Q: What does r²SCAN give for Mn9Cu2Al5 (P4mm)?
A: The crystal density is 5.89 g cm⁻³, the energy of cohesion is 3.63 eV atom⁻¹ and the DOS(E_F) is 0.467 per eV per atom.

Q: What does r²SCAN give for Er2Ga3Pt9 (C2/c)?
A: The crystal density is 16.50 g cm⁻³, the energy relative to the most stable decomposition products is 8 meV per atom and the DOS(E_F) is 0.34 per eV per atom.